formula	space group	method	result
WOS	R3m	r²SCAN+D4	net magnetization 0.00 μB per atom
Ba₂CeCu₄O₈	Cmmm	DFT-r2SCAN	crystallographic density Dx 6.48 g cm⁻³; energy above the lowest-energy combination of other phases 13 meV/atom; cohesive energy (E_coh) 5.02 eV per atom; DOS at the Fermi level 0.17 per eV per atom